{"formula": "Ni3 Pd4 Zn1", "sg": "No. 123", "xc": "DFT-PBEsol", "energy of formation [eV per atom]": -0.1}
{"formula": "Al2 Nb1 O5", "sg": "No. 58", "xc": "DFT-r2SCAN", "computed band gap [eV]": 0.7}
{"formula": "Nb1 Ru2 Ta1", "sg": "No. 139", "xc": "DFT-r2SCAN", "energy of formation [eV per atom]": -0.3}
{"formula": "Co1 Ga1 Mn1", "sg": "No. 62", "xc": "DFT-r2SCAN", "largest atomic moment [μB]": 3.47, "magnetisation [T]": 0.00, "size of the spin polarisation at Fermi level [%]": 0.00, "lead of parallel spins over the best other order [meV per magnetic atom]": -34}
{"formula": "Ba1 La1 Nb1 O5", "sg": "No. 2", "xc": "DFT-r2SCAN", "volume [Å³ per atom]": 16}
{"formula": "monoclinic NiWO4", "xc": "r2SCAN+U", "energy of formation [eV per atom]": -1.9, "experiment": "formation enthalpy -1128.4 kJ/mol (298 K)"}
{"formula": "Ca2 H6 Ni1", "sg": "No. 139", "xc": "DFT-r2SCAN", "bulk modulus [GPa]": 68}
{"formula": "Mn2 O4 Si1", "sg": "No. 122", "xc": "r2SCAN+U", "energy of formation [eV per atom]": -2.5, "experiment": "Mn2 O4 Si1 (orthorhombic, Pnma): formation enthalpy -1730.9 kJ/mol (298 K)"}